Computed values

aqueous conversion of [Ce(C2H3O2)2(OH)(H2O)3] (distorted dodecahedral, doublet, ligand bound by 4 carboxyl O) to [Ce(C2H3O2)2(OH)(H2O)3] (pentagonal bipyramidal, doublet, ligand bound by 3 carboxyl O), ligand, in any protonation state: acetate / r²SCAN-D4/SMD//B3LYP-D4 with no outer waters (remark: not checked against measurements; Ce's f orbital was held fixed, which can move it by several kJ/mol) / Gibbs energy change under standard-state conditions at 25 °C: 5.3 kJ/mol
HfZrO4 (Pc), Sc on Hf's site next to Y on Zr's site, polar orthorhombic phase, Hf and Zr in alternate (001) planes, charge -1, spin 1/2, about C1 symmetry, nucleus: Hf with 7 O at 2.03 to 2.26 Å, 4.55 Å from the atom with the most spin / r²SCAN on HSE06 geometries (remark: this charge is never the stable one; the isotropic part lacks core polarization) / Hf-177 isotropic HFCC: 3.79 MHz / ¹⁷⁷Hf anisotropic hyperfine parameter b (A∥ = a + 2b): 1.75 MHz
Ru2Al3 (I4/mmm, #139), zinc replacing ruthenium (Zn_{Ru}) / RPBE on r²SCAN geometries (remark: not checked against measurements) / dissolution energy of Zn with elemental bulk Zn and Ru as reference states: 1.58 eV
gaseous Ni(OH)(dmap), name: (1-dimethylamino-2-propoxo)(hydroxo)nickel / binary-encounter-Bethe (BEB) theory on G0W0 levels//ωB97X-D3(BJ) (remark: not checked against measurements) / kiz (Maxwellian, Te = 2 eV): 5e-16 m³/s / kiz (Maxwellian, Te = 3 eV): 4.1e-15 m³/s / kiz (Maxwellian, Te = 5 eV): 2.7e-14 m³/s / kiz (Maxwellian, Te = 10 eV): 1.5e-13 m³/s
diplatinum silicide (I4/mmm, #139) / RPBE on rescaled r²SCAN geometries (remark: not checked against measurements) / bulk ballistic conductance per unit area along [1-10] at 300 K: 0.533 ×10¹⁵ S/m²
reaction H2* → 2 H* on Mo(110) precovered with 1.7 PhMe per nm², 1.75 nm² cell / RPBE//rev-vdW-DF2 (remark: the search may have missed a lower arrangement of the layer; the clean surface's cell may differ in width) / ΔETS relative to the clean surface (gas-phase reference for both): 0.05 eV
solid Cr(C10H15N)(CO)3 (C10H15N has SMILES CC(c1ccccc1)N(C)C), molecular crystal, space group P212121, 4 formula units per primitive cell / r²SCAN+rVV10//rev-vdW-DF2 (remark: the same calculation in rev-vdW-DF2 missed its lab check on differences between like compounds) / sublimation energy excluding zero-point and thermal contributions: 123.2 kJ/mol / ΔH_sub(298 K): 117.6 kJ/mol
the aqueous equilibrium [HfF4(H2O)4] + F⁻ ⇌ [HfF5(H2O)2]⁻ + 2 H2O / r²SCAN-D4/SMD//B3LYP-D4 with 12 explicit outer waters (remark: the same calculation in ωB97M-V/SMD missed its lab check; the method's mean absolute error on like measurements is 2.9 log units) / log K for binding at 25 °C: 5.1
corundum (aluminum oxide), fluorine-carbon pair (F_{O}–C_{O}), charge +1, spin 1, about C1 symmetry, nucleus: Al with 4 O at 1.80 to 1.91 Å, 1 F at 1.97 Å and 1 C at 2.09 Å, 2.09 Å from the atom with the most spin / DD-PBE0 on HSE06 geometries (remark: the ground state is unsure) / ²⁷Al quadrupolar coupling constant: 9.98 MHz / spin-up minus spin-down electron count in the atom's Voronoi cell: 0.076 electrons
sinoite (disilicon dinitride oxide), oxygen-carbon pair (O_{N}–C_{N}), charge +1, spin 1/2, about C1 symmetry, nucleus: Si with 2 O at 1.59 to 1.78 Å, 1 N at 1.69 Å and 1 C at 1.79 Å, 1.79 Å from the atom with the most spin / HSE06 (remark: the isotropic part lacks core polarization) / ²⁹Si isotropic hyperfine coupling constant: 45.0 MHz / anisotropic ²⁹Si hyperfine constant b (A∥ = a + 2b): -1.44 MHz
hexafluorobutadiene adsorbed on fluorinated bixbyite In2O3(111), with 3.4 bridging F per nm², coverage 0.56 per nm², intact / r²SCAN+rVV10 (remark: electrons probably enter the slab's conduction band, so it's sensitive to the cell and method; a lower structure may have been missed; a bond of the surface opens) / Ec^nl contribution to E_ads: -0.54 eV
RhSi (Pnma), interstitial Li / optB86b-vdW on r²SCAN geometries (remark: not checked against measurements) / heat of solution of Li from bulk lithium: 0.89 eV
a-GaZnO (Ga:Zn = 2:1), O atom (bonded to 2 Ga and 1 Zn; 3.83 Å from the defect) at interstitial H (charge -1; as a hydroxyl; nearest metals Ga at 2.4 Å, Ga at 2.4 Å, Ga at 2.7 Å, Zn at 2.8 Å and Ga at 3.1 Å) / LAK on r²SCAN geometries (remark: such values missed their lab check; a learned potential made the glass; metals trap two of the electrons; includes a lasting rearrangement of the glass) / ¹⁷O C_Q: 4.40 MHz
a-GaZnO (Ga:Zn = 5:1), O atom (bonded to 2 Ga and 1 Zn; 3.83 Å from the defect) at an O vacancy (charge 0; the missing O was bonded to 2 Ga and 1 Zn; nearest metals Zn at 1.6 Å, Ga at 1.7 Å, Ga at 1.7 Å, Ga at 3.2 Å and Ga at 3.7 Å) / LAK on r²SCAN geometries (remark: such values missed their lab check; a learned potential made the glass) / ¹⁷O C_Q: 5.09 MHz
amorphous InGaZnO4 with a surface OH density of 6.9 nm⁻², band of the O-H stretch of OH bonded to Ga and In (one mode per cell) at the reacting site before the step O-SiH2(NEt2)* + H2O → O-SiH2(OH)* + HNEt2 (earlier: SiH2(NEt2)2 binds at O-H and loses NEt2 as HNEt2), 1.2 nm² cell / PBEsol (remark: not checked against measurements; one small patch, and a learned potential made the glass) / infrared intensity per cell for polarization perpendicular to the surface: 13 km/mol
a-InGaO (In:Ga = 1:2), O atom (bonded to 2 In and 1 Ga at 1.82 to 2.12 Å), defect-free, quenched sample 6 / r²SCAN with semicore states (remark: such values missed their lab check; a learned potential made the glass) / ¹⁷O C_Q: 4.96 MHz
added rhodium atom in amorphous silicon oxycarbide with 9% C and no H, mean over cells' lowest sites / PBEsol on r²SCAN geometries (remark: not checked against measurements; the glass is a bond-switching model) / acceptor ionization energy (0/1-): 2.54 eV
aqueous conversion of [Ru(H2PO4)(OH)3(H2O)2] (octahedral, triplet, ligand bound by 1 phosphoryl O, protonated at phosphoryl O ×2) to [Ru(H2PO4)(OH)3(H2O)] (trigonal bipyramidal, singlet, ligand bound by 1 phosphoryl O, protonated at phosphoryl O ×2), balanced by liquid water; ligand, in any protonation state: phosphate / ωB97M-V/SMD//B3LYP-D4 with 12 explicit outer waters and a learned potential's vibrations (remark: not checked against measurements; unsure by about 10 kJ/mol) / Gibbs energy change under standard-state conditions at 25 °C: 11.0 kJ/mol
polar Pca2_1 Hf0.5Zr0.5O2(001) slab between the Ti faces of two TiN(111) electrodes shorted together, 8 cation planes thick, ordered alloy, rock-salt TiN strained to fit the film, abrupt single-domain model, polarization counted from cubic fluorite, with Mo in place of the metal of the electrode's first plane at its top interface, at the top electrode / RPBE on r²SCAN+rVV10 geometries (remark: the same calculation in r2SCAN+rVV10 missed its lab check; includes any change in the interface's bonding) / n-type SBH difference between polarization states (away from minus toward the electrode): -0.56 eV
thermal ALD of Cu on Cu(111) from Cu(P(CH3)3)(acac), then NH3, doses: 10 Pa for 2 s then 100 Pa for 10 s, with 5 s purges, acac: acetylacetonate / a mean-field microkinetic model on r²SCAN+rVV10//rev-vdW-DF2 (worse than guessing on published processes) (remark: this model missed its lab check; the model has no sink for the precursor's carbon, so any that stays limits growth; self-limited growth, with solid C favoured; not yet steady; growth that counts as self-limited may still rise with the dose) / net Cu atom uptake per ALD cycle at 200 °C: 2.1 atoms/nm²
ordered Mg0.5Zn0.5Se (P-4m2, #115), carbon replacing magnesium (C_{Mg}), an ordered alloy / r²SCAN+rVV10 (remark: this charge state isn't settled) / Bader charge on C for defect charge state q = -2: -1.03 e
gas-phase dissociative electron attachment e⁻ + BCl2(dmae) → BCl(dmae) + Cl⁻, dmae: 2-dimethylaminoethoxo / CCSD(T)//ωB97X-D3(BJ) (remark: not checked against measurements) / minimum energy thermochemically required for the reaction at 0 K: 1.63 eV
P substituting for Si at the coincidence interface of B20 CoSi(001) with N-terminated TiN(111), substituting on the most open Si site, one solute atom per 1.15 nm², matched at 6:15 surface cells, rotated by 0°, TiN strained by 1.5% and -2.4% / r2SCAN (remark: not checked against measurements; an idealized interface, with no sites tried inside the TiN; r2SCAN probably overstates its magnetism; may not be fully relaxed; the host has moments that may be an artifact; the interface was relaxed in a higher electronic state) / E_seg vs. substitutional solute in bulk CoSi (E_seg < 0: segregation favored): -0.23 eV
gas-phase dissociative ionization e⁻ + SbMe2(NEtMe) → SbMe(NEtMe) + CH3⁺ + 2 e⁻ / PBE0-D3(BJ)//ωB97X-D3(BJ) (remark: not checked against measurements) / minimum energy thermochemically required for the reaction at 0 K: 12.37 eV